DFT results

Task: estimate the rev-vdW-DF2 result for acac adsorbed on Mo(321) (acac: acetylacetonate).
Answer: shortest bond from adsorbate C to surface Mo 2.27 Å, shortest bond from adsorbate O to surface Mo 2.06 Å, longest C-C bond length within the adsorbate 1.52 Å and longest C-O bond length within the adsorbate 1.42 Å

Q: What does HSE06 on r2SCAN geometries give for an extra Fe atom in amorphous SiO2 (charge +1, Fermi level at mid-gap, mean over cells' lowest sites) (remark: not checked against measurements; a learned potential made the glass)?
A: The solution energy (against a free Fe atom) is -1.52 eV.

Task: estimate the r2SCAN+rVV10//rev-vdW-DF2 result for the reaction Co(tmeda)Cl* → Co(tmeda)* + Cl* on Si-terminated CoSi2(111) (tmeda: tetramethylethylenediamine) (remark: the same calculation in rev-vdW-DF2 missed its lab check; no saddle was found on the path).
Answer: energy of the proposed path's top above the adsorbed reactant 0.12 eV

Q: What does r2SCAN give for an O atom (bonded to 3 In and 1 Zn; 3.99 Å from the defect) at interstitial H (charge -1; as H on metal; nearest metals In at 1.9 Å, In at 1.9 Å, In at 2.5 Å, In at 2.8 Å and Zn at 3.3 Å) in a-InGaZnO (In:Ga:Zn = 5:1:3) (remark: such values missed their lab check; a learned potential made the glass; usually not the lowest form at this charge)?
A: The quadrupole coupling C_Q of ¹⁷O is 2.81 MHz and the field-gradient asymmetry η is 0.73.

Q: What does RPBE give for Sn_4 on clean Ti-terminated TiN(111) (lowest total energy among the structures sampled, no cluster-surface reaction) (remark: the same calculation in r2SCAN+rVV10 missed its lab check; the program warned about an electronic state; the slab's magnetism may be an artefact)?
A: The binding energy per atom against isolated adatoms (positive if bound) is 0.13 eV and the energy to detach one atom as an isolated adatom is 0.20 eV.

Task: estimate the r2SCAN result for Si substituting for Al at the Σ3 (111)[1-10] symmetric tilt grain boundary in CsCl-type IrAl (one solute atom per 0.62 nm²) (remark: not checked against measurements; the fracture surfaces are metastable).
Answer: Rice-Wang change in the work of separation per solute atom (negative if embrittling) (solute at its most stable site on either fracture surface) -0.65 eV, change in the work of separation per area (solute at its most stable site on either fracture surface) -0.17 J/m² and free-surface segregation energy from a substitutional site in bulk IrAl (negative if bound) (solute at its most stable site on either fracture surface) -1.71 eV

Q: What does PBEsol give for TiO₂ in the rutile structure with Ti partially replaced by Ga and Sb (4 and 4, respectively, in 8 formula units) (lowest arrangement found, stress-free, space group P-421m, the ideal rutile cell's axes a ≤ b, single domain at 0 K and fixed strain) (remark: the same calculation in r2SCAN+rVV10 missed its lab check; the gap is narrow, which makes responses unsure; undoped rutile TiO2 comes out much too soft)?
A: The permittivity between fields of ±1 MV/cm (along b) is 14.5, the polarization induced by 1 MV/cm (along b) is 1.19 μC/cm² and the energy density stored at 1 MV/cm (along b) is 0.60 J/cm³.

Q: What does one-shot HSE06 on r2SCAN+rVV10 orbitals and geometries give for a Pca2_1 Hf₀.₅Zr₀.₅O₂ (111) slab in vacuum (8 cation layers) (polar axis c, Hf and Zr in alternate planes, in-plane lattice relaxed, with areas as cut, bare) (remark: not checked against measurements; the k-mesh can miss a band edge)?
A: The electron affinity (from the bulk band edge, polarization's positive face) is 0.61 eV and the electron affinity (from the bulk band edge, polarization's negative face) is 3.90 eV.

Task: estimate the optB88-vdW//r2SCAN+rVV10 result for bis(ethylbenzene)molybdenum adsorbed on a full inhibitor layer of butanal (bound by butanal → C4H7O* + ½ H2; 4.0 per nm²), less one molecule per cell, on clean (110) surface of tungsten (in-plane cell area 1.48 nm²) (remark: not checked against measurements).
Answer: molecular adsorption energy (negative if bound) -1.25 eV

Q: What does r2SCAN-D4//ωB97X-D3(BJ) give for gaseous GaMeBr2 (name: dibromo(methyl)gallium) (remark: this method's mean absolute error is over its lab check's limit)?
A: The vertical ionization energy is 9.98 eV.

Q: What does PBEsol at r2SCAN's lattice give for H at an interstitial site adjacent to a N-site vacancy (Hᵢ–V_N) in beta-Si₃N₄ (charge state +2, Cs symmetry)?
A: The mean distance from H to 2 Si neighbours (for the defect's H) is 1.760 Å.

Task: estimate the scalar-relativistic PBE0 result for the isolated neutral W–Hg diatomic system (lowest potential curve found, separated-atom asymptote set to zero) (remark: not checked against measurements; lacks spin-orbit coupling, which matters here).
Answer: interaction energy (1.2 Å apart) 133.1 eV, interaction energy (1.3 Å apart) 87.27 eV, interaction energy (1.4 Å apart) 58.14 eV, interaction energy (1.5 Å apart) 39.19 eV, interaction energy (1.6 Å apart) 26.35 eV and interaction energy (1.8 Å apart) 11.95 eV